First-principles data

Q: What does LDA give for SrCuOS in Pm, monoclinic (uniaxially strained by -2% along [100])?
A: The density of states within about 0.2 eV of the Fermi level is 0.358 states/eV per atom, the energy relative to the unstrained cell is 0.915 meV/atom and the uniaxial stress, positive in tension is -0.827 GPa.

Task: estimate the PBEsol result for LuRe6Sn6 in P6/mmm, hexagonal (+1.2% biaxial strain parallel to (0001)).
Answer: volume 18.7 Å³ per atom

Q: What does r2SCAN give for RuNiSi2 in P21 (+2% uniaxial strain along [010])?
A: The longest distance from Ni to its first shell of neighbours is 2.880 Å and the mean transverse strain is -0.668 %.

Q: What does rev-vdW-DF2 give for FeNiCl4 in C2/m (+1.6% uniaxial strain along [010], other dimensions held)?
A: The net moment is 1.00 μB per atom.